Calculated properties

DFT-PBE predicts that ZnTiBi2 (P3m1) (-1.2% biaxial strain in the (0001) plane) has a (0001) out-of-plane strain of 1.639 %.